Simulation summary

HSE (33% exact exchange) defect energies with mass action run on solid solution of 40 mol% CuGaS2 in CuGaSe2, Be-doped at a level of 10^17.5 cm⁻³, after growth at 950 °C with anion share 1 and Cu share 0.8 finished: log10 of the p-type carrier density in 1/cm³ = 19.36, log10 of the compensating charge density in cm⁻³ = 17.27, decimal logarithm of the solubility in atoms per cubic centimetre = 20.42, supersaturation expressed as a chemical potential difference = -0.777 eV